breakup of surface-bound COH into adsorbed OH and a C adatom on the (111) face of rhodium already carrying 6.0 oxygen atoms per square nanometer, 1.01 nm² surface supercell by harmonic transition-state theory on rev-vdW-DF2 (remark: this method missed its lab check on clean surfaces' barriers) -> base-10 logarithm of the forward reaction rate constant in s⁻¹ at 200 °C -7.6, base-10 logarithm of the forward reaction rate constant in s⁻¹ at 300 °C -4.1, base-10 logarithm of the forward reaction rate constant in s⁻¹ at 400 °C -1.6, lg(k_rev/s⁻¹) at 300 °C, site-normalised, unit coverages 6.1